AgBa6Cu (space group P-31c, trigonal) by r²SCAN => bulk modulus 11 GPa
chalcopyrite CuInTe2, NSP calculation by r2SCAN+rVV10 => calculated band gap 0.46 eV [observed: CuInTe2 (chalcopyrite, I-42d): band gap 0.95 eV (298 K)]
Bi3NSr5 (space group I4/mcm, tetragonal) by r2SCAN+rVV10 => energy of formation -1.04 eV per atom
BrCN3Y2 (space group Cmmm, orthorhombic) by r2SCAN+rVV10 => energy of formation -1.54 eV per atom
Ti3CSb (space group Cmcm), (011) surface by r²SCAN => work function 3.69 eV
AgCu4Nd (space group F-43m, cubic) by r2SCAN+rVV10 => volume 15.2 Å³ per atom
TcTlZr2(331) surface (space group Fm-3m, cubic) by r²SCAN => work function 4.11 eV
Hf2Zn (space group I4/mmm, tetragonal) by r2SCAN+rVV10 => volume 19.3 Å³ per atom
STe2Y (space group Cmcm, orthorhombic) by r2SCAN+rVV10 => shear modulus 27 GPa, Young's modulus 70 GPa
Cu3Pt3S8 (space group R-3m, rhombohedral) by r²SCAN => volume 18.1 Å³ per atom
pyrochroite H2MnO2 by r2SCAN+U+rVV10 => net moment 0.00 μB per atom
As4SeTh5(105) surface (space group Immm, orthorhombic) by RPBE => adsorption energy of whole NH3 in RPBE -0.68 eV
CaMgSi (space group Pnma, orthorhombic) by r²SCAN => density 2.24 g/cm³, energy above competing phases -80 meV/atom, cohesive energy 3.32 eV/atom
YMgFe4 (space group F-43m), (331) surface by r²SCAN => surface energy 1.67 J/m²
BFeSi(11-1) surface (space group C2/m, monoclinic) by r²SCAN => work function 4.94 eV
InNaO8W2 (space group P2/c, monoclinic) by r2SCAN, with faces that a learned potential relaxed and DFT didn't => formation energy of a 5 nm particle, from slabs that a learned potential relaxed and DFT didn't -2.189 eV per atom